Simulation summary

[r²SCAN] Nb (Im-3m), in shear on (123) along [-1-11], other stresses relaxed (remark: the structure may change to another form before the highest stress): shortest Nb–Nb bond length at peak stress among bonds present in the unstrained crystal = 2.72 Å, length of the longest original Nb–Nb bond at the stress maximum = 3.61 Å